Relaxed structures from a DFT study of the etch step (*O)2SiF2 + HF(g) + NH3(g) → (*O)SiF3 + *OH + NH3(g) (HF breaking the Si-O back bond, with NH3 as the proton's relay; once the site has reacted with 1 HF) on amorphous SiO2 with 4.1 F per nm²

They can include metastable forms, forms that only their symmetry keeps from distorting, and reference structures, such as a clean host or a free molecule. Many lattices were held, and may come from another functional. Learned potentials proposed many of the starting structures, and made any amorphous part.

A slab (7 F, 7 H, 54 O and 29 Si atoms), relaxed in r2SCAN+rVV10 with the first 34 atoms held:
97
Lattice="12.0481 0 0 -0.1842 12.0409 0 0 0 27.5" pbc="T T F"
H 6.495 8.504 6
H 1.397 2.37 6.221
H 5.891 4.253 6.189
H 11.44 11.547 6.235
O 0.269 11.591 6.618
O 0.771 2.226 6.933
O 8.161 3.645 7.092
H 10.633 4.226 7.212
Si 6.606 3.958 7.436
Si 6.571 8.685 7.449
Si 0.771 0.764 7.654
O 7.192 10.182 7.743
H 2.94 4.14 7.884
Si 9.444 3.98 8.027
O 5.941 2.668 8.148
O 7.549 7.546 8.092
O 5.076 8.57 8.086
O 2.237 0.405 8.21
O 6.488 5.182 8.481
O 9.145 0.083 8.704
O 11.695 0.874 8.784
O 9.067 5.368 8.81
O 3.884 10.753 8.875
O 9.703 2.679 8.951
Si 7.654 6.183 8.968
Si 7.948 10.878 9
Si 3.326 0.06 9.347
Si 10.2 1.178 9.301
Si 4.285 9.267 9.312
O 8.806 9.659 9.647
O 2.968 8.441 9.835
O 6.863 11.426 10.101
O 5.329 9.28 10.562
O 2.308 11.819 10.685
Si 2.96 4.267 9.352
O 2.985 5.865 9.495
Si 5.348 2.511 9.639
O 4.484 1.146 9.66
O 4.332 3.703 10.009
O 1.728 3.574 10.177
O 7.332 6.469 10.525
O 6.625 2.628 10.626
Si 2.866 7.021 10.588
O 10.257 1.046 10.905
Si 9.232 9.516 11.213
O 1.448 6.796 11.341
O 10.768 9.92 11.424
O 4.163 7.038 11.576
Si 1.287 3.251 11.72
Si 7.131 11.549 11.708
O 11.721 3.083 11.768
O 9 8.022 11.764
Si 7.545 2.54 11.95
O 9.047 3.156 11.885
Si 4.99 8.405 11.925
Si 10.384 2.208 12.04
Si 7.68 7.109 11.96
Si 2.036 0.274 12.145
O 8.29 10.503 12.084
O 7.787 0.965 12.197
O 2.027 1.895 12.235
O 0.344 11.791 12.299
O 6.429 7.985 12.526
O 1.703 4.529 12.652
Si 11.606 10.443 12.698
O 5.865 11.291 12.7
Si 1.223 6.076 12.78
O 4.026 9.245 12.906
O 8.008 5.964 13.042
O 0.572 9.243 13.083
O 6.725 3.198 13.175
O 11.736 6.114 13.337
O 2.775 11.596 13.267
O 10.426 1.515 13.484
O 2.017 7.062 13.818
F 4.252 2.968 13.898
O 10.649 10.914 13.92
Si 3.41 10.282 13.985
Si 5.736 2.705 14.338
Si 1.265 8.434 14.313
Si 5.843 11.624 14.298
Si 10.751 0.368 14.582
O 5.934 1.143 14.638
Si 8.448 5.821 14.579
F 8.816 4.32 14.858
Si 11.316 6.553 14.858
O 9.723 6.746 14.923
O 2.353 9.467 14.916
O 4.608 10.821 14.931
F 7.181 11.087 14.955
F 0.13 0.715 15.167
O 0.059 7.915 15.277
F 7.266 6.244 15.515
F 6.008 3.526 15.639
H 8.725 11.904 15.727
O 9.706 0.399 15.793
F 11.734 5.404 15.848

A slab (8 F, 11 H, 1 N, 54 O and 29 Si atoms), relaxed in r2SCAN+rVV10 with the first 34 atoms held:
103
Lattice="12.0481 0 0 -0.1842 12.0409 0 0 0 27.5" pbc="T T F"
H 6.495 8.504 6
H 1.397 2.37 6.221
H 5.891 4.253 6.189
H 11.44 11.547 6.235
O 0.269 11.591 6.618
O 0.771 2.226 6.933
O 8.161 3.645 7.092
H 10.633 4.226 7.212
Si 6.606 3.958 7.436
Si 6.571 8.685 7.449
Si 0.771 0.764 7.654
O 7.192 10.182 7.743
H 2.94 4.14 7.884
Si 9.444 3.98 8.027
O 5.941 2.668 8.148
O 7.549 7.546 8.092
O 5.076 8.57 8.086
O 2.237 0.405 8.21
O 6.488 5.182 8.481
O 9.145 0.083 8.704
O 11.695 0.874 8.784
O 9.067 5.368 8.81
O 3.884 10.753 8.875
O 9.703 2.679 8.951
Si 7.654 6.183 8.968
Si 7.948 10.878 9
Si 3.326 0.06 9.347
Si 10.2 1.178 9.301
Si 4.285 9.267 9.312
O 8.806 9.659 9.647
O 2.968 8.441 9.835
O 6.863 11.426 10.101
O 5.329 9.28 10.562
O 2.308 11.819 10.685
Si 2.96 4.265 9.351
O 2.962 5.864 9.496
Si 5.349 2.514 9.643
O 4.479 1.151 9.659
O 4.338 3.714 10
O 1.737 3.561 10.18
O 7.317 6.475 10.519
Si 2.862 7.021 10.588
O 6.609 2.629 10.653
O 10.26 1.036 10.905
Si 9.215 9.518 11.219
O 1.45 6.803 11.358
O 10.753 9.9 11.447
O 4.163 7.031 11.57
Si 1.286 3.24 11.719
Si 7.113 11.554 11.71
O 11.72 3.085 11.757
O 8.985 8.02 11.766
O 9.056 3.147 11.859
Si 4.981 8.405 11.922
Si 10.389 2.202 12.033
Si 7.553 2.544 11.966
Si 7.663 7.115 11.951
Si 2.024 0.258 12.144
O 8.266 10.5 12.088
O 7.775 0.966 12.215
O 2.002 1.878 12.245
O 0.334 11.764 12.281
O 6.416 7.981 12.534
O 1.693 4.522 12.655
Si 11.597 10.429 12.712
O 5.814 11.307 12.653
Si 1.231 6.069 12.789
O 4.004 9.226 12.904
O 7.989 5.957 13.021
O 0.561 9.225 13.106
O 6.805 3.243 13.215
O 2.75 11.573 13.271
F 4.248 3.233 13.359
O 11.746 6.108 13.362
O 10.445 1.515 13.483
O 2.021 7.048 13.838
O 10.658 10.913 13.942
Si 3.411 10.271 13.987
Si 5.556 2.827 14.141
Si 5.735 11.76 14.227
Si 1.276 8.426 14.327
O 5.49 1.25 14.394
F 9.257 4.286 14.539
Si 8.576 5.707 14.479
Si 10.815 0.379 14.579
Si 11.309 6.577 14.862
O 9.712 6.785 14.892
O 2.364 9.453 14.933
O 4.617 10.82 14.91
F 7.123 11.474 14.908
F 0.251 0.67 15.067
O 0.079 7.905 15.311
F 5.528 3.647 15.471
F 7.447 5.756 15.563
H 8.978 0.864 15.753
F 7.809 2.077 15.799
O 9.869 0.467 15.861
F 11.648 5.418 15.891
H 8.452 2.639 16.425
H 10.112 3.713 16.728
N 9.414 3.209 17.268
H 9.887 2.441 17.734
H 9.041 3.837 17.971

A slab (8 F, 11 H, 1 N, 54 O and 29 Si atoms), relaxed in r2SCAN+rVV10 with the first 34 atoms held:
103
Lattice="12.0481 0 0 -0.1842 12.0409 0 0 0 27.5" pbc="T T F"
H 6.495 8.504 6
H 1.397 2.37 6.221
H 5.891 4.253 6.189
H 11.44 11.547 6.235
O 0.269 11.591 6.618
O 0.771 2.226 6.933
O 8.161 3.645 7.092
H 10.633 4.226 7.212
Si 6.606 3.958 7.436
Si 6.571 8.685 7.449
Si 0.771 0.764 7.654
O 7.192 10.182 7.743
H 2.94 4.14 7.884
Si 9.444 3.98 8.027
O 5.941 2.668 8.148
O 7.549 7.546 8.092
O 5.076 8.57 8.086
O 2.237 0.405 8.21
O 6.488 5.182 8.481
O 9.145 0.083 8.704
O 11.695 0.874 8.784
O 9.067 5.368 8.81
O 3.884 10.753 8.875
O 9.703 2.679 8.951
Si 7.654 6.183 8.968
Si 7.948 10.878 9
Si 3.326 0.06 9.347
Si 10.2 1.178 9.301
Si 4.285 9.267 9.312
O 8.806 9.659 9.647
O 2.968 8.441 9.835
O 6.863 11.426 10.101
O 5.329 9.28 10.562
O 2.308 11.819 10.685
Si 2.96 4.256 9.355
O 2.955 5.857 9.493
Si 5.361 2.513 9.648
O 4.482 1.15 9.661
O 4.337 3.707 10.005
O 1.735 3.55 10.189
O 7.328 6.484 10.519
O 6.647 2.638 10.618
Si 2.869 7.015 10.584
O 10.259 1.029 10.906
Si 9.239 9.536 11.21
O 1.463 6.79 11.367
O 10.792 9.896 11.41
O 4.18 7.022 11.551
Si 1.298 3.223 11.73
Si 7.127 11.567 11.711
O 11.733 3.043 11.798
O 8.992 8.046 11.768
O 9.061 3.141 11.91
Si 7.667 7.14 11.942
Si 4.982 8.4 11.914
Si 10.379 2.183 12.046
Si 7.524 2.574 11.986
O 8.325 10.549 12.077
Si 2.062 0.256 12.157
O 7.755 0.985 12.209
O 2.042 1.876 12.261
O 0.369 11.759 12.322
O 6.423 8.005 12.528
O 1.702 4.505 12.664
Si 11.645 10.393 12.679
O 5.866 11.26 12.691
Si 1.249 6.052 12.797
O 3.985 9.208 12.886
O 8.001 6.002 13.032
O 0.598 9.186 13.075
O 6.711 3.294 13.155
O 2.788 11.565 13.278
O 11.76 6.098 13.374
O 10.444 1.46 13.494
O 2.046 7.025 13.844
O 10.689 10.842 13.917
Si 3.429 10.251 13.987
Si 1.306 8.406 14.318
Si 5.761 11.705 14.267
F 4.626 3.393 14.386
Si 10.795 0.294 14.549
O 5.526 1.168 14.509
Si 6.092 2.723 14.579
Si 8.465 5.955 14.55
F 7.704 2.014 14.941
F 8.949 4.486 14.876
Si 11.299 6.605 14.85
O 9.722 6.922 14.856
O 2.367 9.45 14.932
O 4.647 10.736 14.922
F 7.143 11.322 14.971
F 0.141 0.66 15.203
O 0.109 7.904 15.31
F 7.314 6.325 15.542
H 8.847 0.071 15.568
O 9.766 0.285 15.802
F 11.543 5.434 15.895
F 6.338 3.52 15.975
H 8.454 2.616 16.113
H 9.811 3.468 16.669
H 9.635 1.815 16.936
N 9.156 2.727 16.91
H 8.68 2.942 17.779

A slab (8 F, 11 H, 1 N, 54 O and 29 Si atoms), relaxed in r2SCAN+rVV10 with the first 34 atoms held:
103
Lattice="12.0481 0 0 -0.1842 12.0409 0 0 0 27.5" pbc="T T F"
H 6.495 8.504 6
H 1.397 2.37 6.221
H 5.891 4.253 6.189
H 11.44 11.547 6.235
O 0.269 11.591 6.618
O 0.771 2.226 6.933
O 8.161 3.645 7.092
H 10.633 4.226 7.212
Si 6.606 3.958 7.436
Si 6.571 8.685 7.449
Si 0.771 0.764 7.654
O 7.192 10.182 7.743
H 2.94 4.14 7.884
Si 9.444 3.98 8.027
O 5.941 2.668 8.148
O 7.549 7.546 8.092
O 5.076 8.57 8.086
O 2.237 0.405 8.21
O 6.488 5.182 8.481
O 9.145 0.083 8.704
O 11.695 0.874 8.784
O 9.067 5.368 8.81
O 3.884 10.753 8.875
O 9.703 2.679 8.951
Si 7.654 6.183 8.968
Si 7.948 10.878 9
Si 3.326 0.06 9.347
Si 10.2 1.178 9.301
Si 4.285 9.267 9.312
O 8.806 9.659 9.647
O 2.968 8.441 9.835
O 6.863 11.426 10.101
O 5.329 9.28 10.562
O 2.308 11.819 10.685
Si 2.973 4.256 9.357
O 2.98 5.857 9.506
O 4.485 1.144 9.638
Si 5.363 2.503 9.648
O 4.345 3.7 10.013
O 1.734 3.566 10.182
O 7.337 6.482 10.524
O 6.698 2.642 10.551
Si 2.869 7.02 10.589
O 10.255 1.038 10.907
Si 9.246 9.53 11.205
O 1.453 6.806 11.354
O 10.802 9.882 11.387
O 4.166 7.039 11.577
Si 1.279 3.246 11.718
Si 7.142 11.572 11.711
O 11.71 3.081 11.766
O 8.992 8.047 11.78
Si 7.516 2.573 11.942
O 9.048 3.157 11.905
Si 4.986 8.411 11.924
Si 10.372 2.209 12.028
Si 7.673 7.129 11.951
Si 2.052 0.279 12.145
O 8.351 10.561 12.07
O 7.771 0.991 12.207
O 1.991 1.891 12.253
O 0.353 11.779 12.294
O 6.425 7.995 12.533
F 4.936 1.746 12.601
Si 11.653 10.402 12.646
O 1.669 4.526 12.655
O 5.924 11.227 12.736
Si 1.218 6.072 12.781
O 4.011 9.24 12.905
O 8.008 5.985 13.041
O 0.619 9.213 13.049
O 6.727 3.288 13.14
O 11.723 6.135 13.335
O 2.749 11.58 13.285
O 10.434 1.497 13.486
O 2.015 7.034 13.842
O 10.689 10.85 13.884
Si 5.439 2.629 13.963
F 3.985 3.295 14.036
Si 3.408 10.278 13.987
Si 1.285 8.422 14.307
Si 5.818 11.658 14.302
Si 10.794 0.305 14.504
Si 8.42 5.896 14.575
O 5.913 1.165 14.712
Si 11.298 6.592 14.84
F 8.809 4.399 14.942
O 9.704 6.81 14.913
O 2.357 9.456 14.928
O 4.6 10.815 14.934
F 7.139 11.126 15.042
F 0.113 0.676 15.198
O 0.054 7.941 15.268
F 5.874 3.437 15.364
F 7.255 6.315 15.532
H 8.811 11.613 15.545
O 9.68 0.242 15.698
F 11.668 5.439 15.853
H 7.045 1.785 15.995
H 8.075 3.06 15.972
H 8.693 1.515 16.3
N 7.897 2.17 16.449
H 7.722 2.345 17.433

A slab (8 F, 11 H, 1 N, 54 O and 29 Si atoms), relaxed in r2SCAN+rVV10 with the first 34 atoms held:
103
Lattice="12.0481 0 0 -0.1842 12.0409 0 0 0 27.5" pbc="T T F"
H 6.495 8.504 6
H 1.397 2.37 6.221
H 5.891 4.253 6.189
H 11.44 11.547 6.235
O 0.269 11.591 6.618
O 0.771 2.226 6.933
O 8.161 3.645 7.092
H 10.633 4.226 7.212
Si 6.606 3.958 7.436
Si 6.571 8.685 7.449
Si 0.771 0.764 7.654
O 7.192 10.182 7.743
H 2.94 4.14 7.884
Si 9.444 3.98 8.027
O 5.941 2.668 8.148
O 7.549 7.546 8.092
O 5.076 8.57 8.086
O 2.237 0.405 8.21
O 6.488 5.182 8.481
O 9.145 0.083 8.704
O 11.695 0.874 8.784
O 9.067 5.368 8.81
O 3.884 10.753 8.875
O 9.703 2.679 8.951
Si 7.654 6.183 8.968
Si 7.948 10.878 9
Si 3.326 0.06 9.347
Si 10.2 1.178 9.301
Si 4.285 9.267 9.312
O 8.806 9.659 9.647
O 2.968 8.441 9.835
O 6.863 11.426 10.101
O 5.329 9.28 10.562
O 2.308 11.819 10.685
Si 2.946 4.269 9.351
O 2.971 5.867 9.492
Si 5.34 2.516 9.639
O 4.482 1.148 9.656
O 4.316 3.703 10.008
O 1.711 3.58 10.178
O 7.341 6.475 10.525
O 6.598 2.66 10.646
Si 2.872 7.022 10.589
O 10.268 1.037 10.904
Si 9.253 9.53 11.204
O 1.464 6.789 11.362
O 10.807 9.881 11.387
O 4.174 7.042 11.562
Si 1.267 3.246 11.717
Si 7.139 11.558 11.713
O 11.702 3.095 11.782
O 9 8.045 11.773
O 9.057 3.149 11.878
Si 4.994 8.407 11.925
Si 10.38 2.194 12.041
Si 7.543 2.562 11.956
Si 7.687 7.123 11.955
Si 2.041 0.263 12.147
O 8.355 10.56 12.066
O 7.768 0.989 12.177
O 1.972 1.88 12.229
O 0.354 11.76 12.306
O 6.432 7.981 12.532
O 1.707 4.509 12.664
Si 11.639 10.394 12.667
O 5.925 11.235 12.74
Si 1.249 6.062 12.797
O 4.022 9.241 12.901
O 8.05 5.974 13.027
O 0.608 9.2 13.057
F 4.357 2.433 13.214
O 6.811 3.325 13.179
F 4.793 4.916 13.322
O 2.78 11.596 13.271
O 11.762 6.105 13.365
O 10.428 1.47 13.478
Si 5.341 3.515 13.777
O 2.043 7.039 13.843
O 10.667 10.838 13.889
Si 3.439 10.293 13.986
Si 1.303 8.429 14.31
Si 5.957 11.522 14.362
Si 10.709 0.285 14.541
Si 8.574 5.718 14.509
O 6.264 1.006 14.744
F 9.128 4.245 14.65
Si 11.353 6.565 14.878
O 9.749 6.731 14.945
O 2.37 9.475 14.913
O 4.631 10.8 14.939
F 7.204 10.708 14.961
F 0.024 0.656 15.249
F 5.338 3.551 15.343
O 0.086 7.933 15.282
F 7.382 5.829 15.527
H 8.678 11.626 15.53
H 6.802 1.436 15.554
O 9.57 0.229 15.679
F 11.772 5.435 15.893
H 7.9 3.038 16.196
N 7.578 2.168 16.608
H 8.404 1.636 16.866
H 7.044 2.398 17.438

A slab (8 F, 11 H, 1 N, 54 O and 29 Si atoms), relaxed in r2SCAN+rVV10 with the first 34 atoms held:
103
Lattice="12.0481 0 0 -0.1842 12.0409 0 0 0 27.5" pbc="T T F"
H 6.495 8.504 6
H 1.397 2.37 6.221
H 5.891 4.253 6.189
H 11.44 11.547 6.235
O 0.269 11.591 6.618
O 0.771 2.226 6.933
O 8.161 3.645 7.092
H 10.633 4.226 7.212
Si 6.606 3.958 7.436
Si 6.571 8.685 7.449
Si 0.771 0.764 7.654
O 7.192 10.182 7.743
H 2.94 4.14 7.884
Si 9.444 3.98 8.027
O 5.941 2.668 8.148
O 7.549 7.546 8.092
O 5.076 8.57 8.086
O 2.237 0.405 8.21
O 6.488 5.182 8.481
O 9.145 0.083 8.704
O 11.695 0.874 8.784
O 9.067 5.368 8.81
O 3.884 10.753 8.875
O 9.703 2.679 8.951
Si 7.654 6.183 8.968
Si 7.948 10.878 9
Si 3.326 0.06 9.347
Si 10.2 1.178 9.301
Si 4.285 9.267 9.312
O 8.806 9.659 9.647
O 2.968 8.441 9.835
O 6.863 11.426 10.101
O 5.329 9.28 10.562
O 2.308 11.819 10.685
Si 2.96 4.266 9.352
O 2.966 5.865 9.494
Si 5.349 2.514 9.643
O 4.479 1.151 9.658
O 4.337 3.713 10.001
O 1.736 3.565 10.181
O 7.317 6.474 10.519
Si 2.863 7.021 10.587
O 6.609 2.628 10.653
O 10.259 1.035 10.905
Si 9.216 9.518 11.219
O 1.45 6.799 11.354
O 10.755 9.899 11.443
O 4.164 7.032 11.569
Si 1.286 3.241 11.72
Si 7.114 11.554 11.71
O 11.72 3.082 11.758
O 8.985 8.02 11.765
O 9.056 3.146 11.862
Si 4.981 8.406 11.922
Si 10.388 2.2 12.035
Si 7.552 2.544 11.967
Si 7.662 7.116 11.951
Si 2.026 0.26 12.144
O 8.27 10.502 12.087
O 7.774 0.966 12.217
O 2.006 1.88 12.245
O 0.335 11.767 12.277
O 6.415 7.983 12.533
O 1.691 4.521 12.657
Si 11.602 10.428 12.707
O 5.815 11.303 12.652
Si 1.231 6.07 12.788
O 4.002 9.229 12.902
O 7.985 5.957 13.021
O 0.57 9.226 13.096
O 6.802 3.246 13.213
O 2.752 11.576 13.271
F 4.246 3.255 13.416
O 11.746 6.109 13.361
O 10.444 1.512 13.484
O 2.023 7.049 13.834
O 10.664 10.909 13.939
Si 3.412 10.274 13.987
Si 5.57 2.827 14.161
Si 5.739 11.756 14.226
Si 1.28 8.43 14.321
O 5.494 1.246 14.389
F 9.269 4.291 14.535
Si 8.582 5.709 14.476
Si 10.822 0.375 14.577
Si 11.309 6.583 14.859
O 9.712 6.793 14.885
O 2.363 9.457 14.931
O 4.62 10.819 14.91
F 7.127 11.465 14.903
F 0.261 0.668 15.057
O 0.078 7.913 15.303
F 5.576 3.629 15.502
F 7.459 5.748 15.567
H 8.987 0.849 15.748
F 7.814 2.046 15.756
O 9.882 0.461 15.863
F 11.645 5.427 15.892
H 8.439 2.619 16.401
H 10.071 3.697 16.721
N 9.364 3.198 17.254
H 9.83 2.443 17.748
H 8.966 3.838 17.932

A slab (8 F, 11 H, 1 N, 54 O and 29 Si atoms), relaxed in r2SCAN+rVV10 with the first 34 atoms held:
103
Lattice="12.0481 0 0 -0.1842 12.0409 0 0 0 27.5" pbc="T T F"
H 6.495 8.504 6
H 1.397 2.37 6.221
H 5.891 4.253 6.189
H 11.44 11.547 6.235
O 0.269 11.591 6.618
O 0.771 2.226 6.933
O 8.161 3.645 7.092
H 10.633 4.226 7.212
Si 6.606 3.958 7.436
Si 6.571 8.685 7.449
Si 0.771 0.764 7.654
O 7.192 10.182 7.743
H 2.94 4.14 7.884
Si 9.444 3.98 8.027
O 5.941 2.668 8.148
O 7.549 7.546 8.092
O 5.076 8.57 8.086
O 2.237 0.405 8.21
O 6.488 5.182 8.481
O 9.145 0.083 8.704
O 11.695 0.874 8.784
O 9.067 5.368 8.81
O 3.884 10.753 8.875
O 9.703 2.679 8.951
Si 7.654 6.183 8.968
Si 7.948 10.878 9
Si 3.326 0.06 9.347
Si 10.2 1.178 9.301
Si 4.285 9.267 9.312
O 8.806 9.659 9.647
O 2.968 8.441 9.835
O 6.863 11.426 10.101
O 5.329 9.28 10.562
O 2.308 11.819 10.685
Si 2.959 4.265 9.352
O 2.965 5.864 9.496
Si 5.35 2.513 9.643
O 4.48 1.151 9.658
O 4.337 3.712 10.003
O 1.734 3.563 10.18
O 7.315 6.473 10.519
Si 2.861 7.021 10.588
O 6.612 2.629 10.651
O 10.253 1.036 10.905
Si 9.215 9.519 11.22
O 1.447 6.8 11.355
O 10.752 9.902 11.448
O 4.162 7.032 11.569
Si 1.286 3.239 11.719
Si 7.11 11.551 11.71
O 11.721 3.075 11.759
O 8.983 8.019 11.764
O 9.054 3.145 11.877
Si 7.659 7.118 11.948
Si 4.978 8.407 11.922
Si 10.387 2.195 12.041
Si 7.55 2.54 11.969
Si 2.025 0.261 12.144
O 8.264 10.497 12.088
O 7.769 0.963 12.218
O 2.016 1.883 12.244
O 0.333 11.772 12.268
O 6.413 7.983 12.533
O 5.808 11.302 12.648
O 1.69 4.522 12.654
Si 11.601 10.435 12.709
Si 1.226 6.069 12.788
O 3.998 9.228 12.902
O 7.981 5.959 13.022
O 0.572 9.232 13.091
O 6.786 3.236 13.211
O 2.749 11.574 13.271
O 11.741 6.105 13.363
O 10.439 1.51 13.49
F 4.235 3.305 13.534
O 2.017 7.05 13.834
O 10.672 10.915 13.945
Si 3.407 10.272 13.987
Si 5.582 2.819 14.191
Si 5.735 11.748 14.224
Si 1.274 8.432 14.319
O 5.479 1.237 14.387
Si 8.544 5.756 14.494
Si 10.838 0.383 14.589
F 9.133 4.304 14.654
Si 11.306 6.583 14.861
O 9.709 6.802 14.883
O 2.36 9.455 14.932
O 4.616 10.813 14.91
F 7.123 11.452 14.895
F 0.292 0.675 15.023
O 0.071 7.918 15.297
F 5.681 3.599 15.55
F 7.398 5.907 15.563
H 9.049 0.9 15.825
F 7.789 1.93 15.798
O 9.924 0.458 15.887
F 11.636 5.438 15.901
H 8.068 2.676 16.496
H 9.422 3.922 17.208
H 7.868 4.459 17.318
N 8.467 3.643 17.41
H 8.426 3.319 18.37

A slab (8 F, 11 H, 1 N, 54 O and 29 Si atoms), relaxed in r2SCAN+rVV10 with the first 34 atoms held:
103
Lattice="12.0481 0 0 -0.1842 12.0409 0 0 0 27.5" pbc="T T F"
H 6.495 8.504 6
H 1.397 2.37 6.221
H 5.891 4.253 6.189
H 11.44 11.547 6.235
O 0.269 11.591 6.618
O 0.771 2.226 6.933
O 8.161 3.645 7.092
H 10.633 4.226 7.212
Si 6.606 3.958 7.436
Si 6.571 8.685 7.449
Si 0.771 0.764 7.654
O 7.192 10.182 7.743
H 2.94 4.14 7.884
Si 9.444 3.98 8.027
O 5.941 2.668 8.148
O 7.549 7.546 8.092
O 5.076 8.57 8.086
O 2.237 0.405 8.21
O 6.488 5.182 8.481
O 9.145 0.083 8.704
O 11.695 0.874 8.784
O 9.067 5.368 8.81
O 3.884 10.753 8.875
O 9.703 2.679 8.951
Si 7.654 6.183 8.968
Si 7.948 10.878 9
Si 3.326 0.06 9.347
Si 10.2 1.178 9.301
Si 4.285 9.267 9.312
O 8.806 9.659 9.647
O 2.968 8.441 9.835
O 6.863 11.426 10.101
O 5.329 9.28 10.562
O 2.308 11.819 10.685
Si 2.965 4.268 9.349
O 2.972 5.867 9.491
Si 5.349 2.513 9.642
O 4.479 1.151 9.659
O 4.342 3.715 10.002
O 1.742 3.563 10.174
O 7.322 6.466 10.522
Si 2.861 7.021 10.585
O 6.61 2.621 10.652
O 10.255 1.04 10.905
Si 9.206 9.513 11.222
O 1.444 6.8 11.343
O 10.738 9.912 11.455
O 4.16 7.031 11.571
O 11.716 3.097 11.73
Si 1.284 3.247 11.71
Si 7.112 11.555 11.708
O 8.984 8.015 11.765
O 9.052 3.153 11.86
Si 4.985 8.4 11.921
Si 10.391 2.216 12.023
Si 7.554 2.542 11.963
Si 7.669 7.099 11.96
Si 2.015 0.262 12.14
O 8.25 10.488 12.093
O 7.78 0.964 12.219
O 1.993 1.882 12.24
O 0.325 11.772 12.271
O 6.417 7.97 12.532
O 1.686 4.526 12.648
O 5.804 11.321 12.647
Si 11.59 10.438 12.715
Si 1.215 6.073 12.777
O 4.014 9.23 12.905
O 8.007 5.948 13.03
O 0.561 9.237 13.095
O 6.795 3.23 13.212
O 11.729 6.118 13.337
O 2.743 11.573 13.266
F 4.23 3.214 13.353
O 10.46 1.539 13.476
O 2.009 7.052 13.822
Si 3.396 10.268 13.981
O 10.664 10.931 13.954
Si 5.543 2.83 14.134
Si 5.716 11.761 14.217
Si 1.259 8.425 14.317
O 5.495 1.254 14.419
Si 8.529 5.713 14.526
Si 10.84 0.408 14.568
F 9.096 4.256 14.658
Si 11.312 6.552 14.858
O 9.716 6.74 14.921
O 2.351 9.45 14.925
O 4.598 10.828 14.911
F 7.09 11.459 14.926
F 0.287 0.681 15.032
O 0.055 7.91 15.289
F 5.524 3.654 15.46
F 7.352 5.916 15.538
O 9.863 0.503 15.829
H 9.168 1.2 15.79
F 11.736 5.405 15.852
F 7.793 2.083 16.024
H 7.544 1.389 16.763
H 8.047 11.755 17.404
H 6.42 11.801 17.625
N 7.455 0.307 17.689
H 7.591 0.574 18.657

A slab (8 F, 11 H, 1 N, 54 O and 29 Si atoms), relaxed in r2SCAN+rVV10 with the first 34 atoms held:
103
Lattice="12.0481 0 0 -0.1842 12.0409 0 0 0 27.5" pbc="T T F"
H 6.495 8.504 6
H 1.397 2.37 6.221
H 5.891 4.253 6.189
H 11.44 11.547 6.235
O 0.269 11.591 6.618
O 0.771 2.226 6.933
O 8.161 3.645 7.092
H 10.633 4.226 7.212
Si 6.606 3.958 7.436
Si 6.571 8.685 7.449
Si 0.771 0.764 7.654
O 7.192 10.182 7.743
H 2.94 4.14 7.884
Si 9.444 3.98 8.027
O 5.941 2.668 8.148
O 7.549 7.546 8.092
O 5.076 8.57 8.086
O 2.237 0.405 8.21
O 6.488 5.182 8.481
O 9.145 0.083 8.704
O 11.695 0.874 8.784
O 9.067 5.368 8.81
O 3.884 10.753 8.875
O 9.703 2.679 8.951
Si 7.654 6.183 8.968
Si 7.948 10.878 9
Si 3.326 0.06 9.347
Si 10.2 1.178 9.301
Si 4.285 9.267 9.312
O 8.806 9.659 9.647
O 2.968 8.441 9.835
O 6.863 11.426 10.101
O 5.329 9.28 10.562
O 2.308 11.819 10.685
Si 2.96 4.264 9.352
O 2.968 5.864 9.496
Si 5.351 2.513 9.643
O 4.481 1.15 9.66
O 4.337 3.711 10.003
O 1.735 3.564 10.183
O 7.316 6.476 10.518
O 6.615 2.629 10.648
Si 2.863 7.021 10.588
O 10.256 1.034 10.905
Si 9.216 9.518 11.218
O 1.45 6.798 11.354
O 10.757 9.897 11.438
O 4.163 7.033 11.571
Si 1.287 3.239 11.721
Si 7.114 11.554 11.711
O 11.721 3.072 11.765
O 8.985 8.021 11.764
O 9.058 3.145 11.875
Si 7.662 7.116 11.949
Si 4.982 8.406 11.923
Si 10.387 2.193 12.04
Si 7.552 2.544 11.967
Si 2.026 0.259 12.144
O 8.27 10.502 12.087
O 7.776 0.967 12.214
O 2.01 1.88 12.246
O 0.335 11.767 12.275
O 6.417 7.984 12.533
O 1.687 4.52 12.658
Si 11.607 10.423 12.7
O 5.816 11.312 12.657
Si 1.226 6.068 12.787
O 4.006 9.23 12.904
O 7.989 5.957 13.017
O 0.578 9.223 13.086
O 6.792 3.242 13.208
O 2.751 11.574 13.271
O 11.738 6.111 13.354
O 10.439 1.5 13.489
F 4.235 3.253 13.453
O 2.019 7.044 13.835
O 10.67 10.896 13.934
Si 3.412 10.274 13.989
Si 5.573 2.832 14.173
Si 5.742 11.759 14.234
Si 1.279 8.427 14.319
O 5.514 1.252 14.415
Si 8.523 5.768 14.507
Si 10.821 0.359 14.576
F 9.125 4.321 14.658
Si 11.296 6.587 14.85
O 9.702 6.81 14.883
O 2.363 9.454 14.93
O 4.617 10.825 14.913
F 7.13 11.46 14.907
F 0.259 0.661 15.057
O 0.072 7.914 15.294
F 5.609 3.648 15.505
F 7.368 5.945 15.548
H 8.996 0.828 15.783
O 9.887 0.422 15.866
F 7.853 2.041 15.88
F 11.628 5.428 15.881
H 8.535 2.584 16.485
H 10.15 3.744 16.768
N 9.566 3.092 17.283
H 10.139 2.285 17.518
H 9.267 3.54 18.142
